According to r²SCAN, La₂Ba₂O₂S₃ (space group #12) (lattice parameters set to Sr₂La₂O₂S₃ values) has a static k value of 13.0.
At the r²SCAN level, IrCsS₂ (space group #164) shows a static k value of 10.9.
According to PBEsol, Zr₃GeO₈ (space group #12) has a static k value of 71.5.
At the PBEsol level, AuK₂Cs₃Sb₂ (space group #166) shows a static k value of 13.9.